bare Si(100) slab with p(2×2) dimer buckling, surface Si atom (bonded to 3 Si, and to O of the adsorbate; 0.4 Å below the adsorbate-free surface's top heavy atom) beside intact adsorbed Mo(CO)6, coverage 0.85 per nm² by r²SCAN+rVV10 (remark: at best metastable, as a reacted form is lower) => shortest Si–Si bond length 2.35 Å, max. Si-Si bond distance 2.40 Å, distance from surface Si to the bonded O atom of the adsorbate 1.95 Å